Calculated properties

According to r²SCAN, Ni7Sn (space group P-6m2) (-1.2% biaxial strain in the (0001) plane) has a density of states within about 0.2 eV of the Fermi level of 1.202 states/eV per atom, a spin polarisation near the Fermi level of -68.81 %, a largest spin moment on one atom of 0.770 μB, an energy relative to the unstrained cell of 3.926 meV/atom and a mean in-plane stress, positive in tension of -4.381 GPa. At the PET-OMat-S (machine-learned potential) level, Mn3Se4 (space group P63/m, no. 176) shows a formation energy of -0.42 eV per atom. At the r²SCAN level, ordered Hf0.25Zr0.25Ti0.5Si2 (space group Pm, no. 6) (biaxially strained by -0.8% in the (100) plane) shows a longest distance from Zr to its first shell of neighbours of 2.875 Å and a strain normal to the (100) plane of 0.485 %. According to GGA-PBEsol, IrCo3Ag3Cu (space group P-4m2, no. 115) has a volume of 13.4 Å³ per atom. According to optPBE-vdW, SrCu2Se4 (space group I41/a) has a volume of 25.3 Å³ per atom. At the PET-OMAD-S+D3(BJ) (machine-learned potential) level, MgCd3Zn2Te6 (space group P3m1) shows a lowest optical phonon at the zone centre (negative if imaginary) of 16.87 cm⁻¹. At the TPSS level, Hf6FeGa2 (space group P-62m, no. 189) (at 8 GPa) shows a density of states within about 0.2 eV of the Fermi level of 1.021 states/eV per atom. In the lab, CdO (Fm-3m) shows an optical gap of 2.1 eV (mostly optical values, may exceed electronic gap). According to HSE, CdO (space group Fm-3m, no. 225) has a calculated band gap of 0.87 eV. According to HSE, Fe5Co6Ga (space group Cmmm) has a calculated band gap of 0.00 eV. According to MACE-MPA-0 (machine-learned potential), SrCa2Pt9 (space group R-3m, no. 166) has a formation energy of -0.75 eV per atom. According to r²SCAN, Fe4Co6NiPd5 (space group P-1, no. 2) has a density of states within about 0.4 eV of the Fermi level of 0.867 states/eV per atom, a spin polarisation near the Fermi level of -71.26 % and a largest spin moment on one atom of 2.960 μB. According to PBEsol+DMFT, PbPdPt2O6 (space group Cmmm, no. 65) has a largest lasting moment of a d shell in the paramagnet of 0.082 μB, a largest instantaneous moment of a d shell of 0.865 μB and a mass enhancement of the quasiparticles of 1.039. According to HSE, ordered Cs0.5K0.5MgSb0.75As0.25 (space group I4mm, no. 107) has an elastic constant C13 of 10.97 GPa, an elastic constant C33 of 19.37 GPa, an elastic constant C44 of 8.04 GPa, a Poisson's ratio (Hill average) of 0.229, a longitudinal speed of sound in a polycrystal of 3.102 km/s and a transverse speed of sound in a polycrystal of 1.840 km/s. According to HISS, Nb3Ru5Ni4 (space group Pmmm, no. 47) has a calculated band gap of 0.00 eV. At the rev-vdW-DF2+U level, Sc2TiO (space group P63/mmc, no. 194) (biaxially strained by +1% in the (0001) plane) shows a density of states within about 0.2 eV of the Fermi level of 0.791 states/eV per atom. According to GGA-PBEsol, ZrTiIr4Cu2 (space group P4/mmm) (+2% biaxial strain in the (100) plane, other dimensions held) has a density of states within about 0.4 eV of the Fermi level of 0.740 states/eV per atom, an energy relative to the unstrained cell of 17.34 meV/atom and a mean in-plane stress, positive in tension of 10.02 GPa. At the HSEsol level, LiSr2AuO4 (space group P4/mmm, no. 123) (biaxially strained by +2% in the (001) plane) shows a calculated smallest direct gap of 2.878 eV. According to r²SCAN, La2PdAs2 (space group P63/mmc) (at 1 GPa) has a change in volume of -1.141 %. At the N12 level, Au2GaS3 (space group Cc, no. 9) shows a volume of 21.9 Å³ per atom. At the SevenNet-0 (machine-learned potential) level, VW8 (space group I4/mmm, no. 139) shows a shear modulus (Hill average) of 32.93 GPa, a Young's modulus (Hill average) of 95.32 GPa, an elastic constant C11 of 362.7 GPa, an elastic constant C12 of 266.7 GPa, an elastic constant C13 of 270.7 GPa and an elastic constant C33 of 366.0 GPa. At the r2SCAN+D3(BJ) level, C18H10Cl2 (space group P-1, no. 2) (at 2 GPa) (remark: doubtful: two programs disagree under rVV10) shows an electron effective mass of 4.07 electron masses. According to PET-OMat-S (machine-learned potential), RuCo4Ni5 (space group P3m1, no. 156) has a shear modulus (Hill average) of 88.57 GPa, a Young's modulus (Hill average) of 230.2 GPa, an elastic constant C11 of 329.2 GPa, an elastic constant C12 of 142.0 GPa, an elastic constant C13 of 109.9 GPa and an elastic constant C33 of 340.1 GPa. According to HSE, Ru2NiSnSi2 (space group P4/mmm, no. 123) (at the lattice parameters of Ru2NiGeSi2) has a calculated band gap of 0.00 eV. At the GGA-PBEsol level, WIr3Co2 (space group C2/m) (-2.25% uniaxial strain along [001]) shows a volume of 13.1 Å³ per atom. At the GGA-PBEsol level, Ag2PbSiO4 (space group P-6m2, no. 187) shows a calculated band gap of 0.37 eV. According to vdW-DF-cx, TiMn4Al (space group F-43m, no. 216) (ε_biax = -4.5% in the (111) plane, all other strains zero) has a density of states within about 0.2 eV of the Fermi level of 1.139 states/eV per atom, an energy relative to the unstrained cell of 89.00 meV/atom and a mean in-plane stress, positive in tension of -29.36 GPa. At the r²SCAN level, AlN ([1-100], [11-20] shear strain component = +4.5%) shows an electron effective mass of 0.31 electron masses. At the GGA-PBEsol level, HfPd2In (space group P4/mmm) (+0.8% biaxial strain in the (001) plane) shows a lowest optical phonon at the zone centre (negative if imaginary) of 86.98 cm⁻¹. At the GGA-PBEsol level, Li6UO6 (space group R-3m, no. 166) (ε_biax = +3% in the (0001) plane, all other strains zero) shows an energy relative to the unstrained cell of 12.30 meV/atom and a mean in-plane stress, positive in tension of 5.434 GPa. At the LDA level, RbLi2BrCl2 (space group Immm, no. 71) (+1.6% uniaxial strain parallel to [010]) shows a volume of 22.5 Å³ per atom. According to r²SCAN, CdHfO3 (space group R-3, no. 148) (at the lattice parameters of ZnHfO3) has a calculated band gap of 4.13 eV. At the HSE level, InCr4NiSe8 (space group F-43m) (+0.75% uniaxial strain along [001]) (remark: doubtful) shows a magnetic moment of 0.78 μB per atom.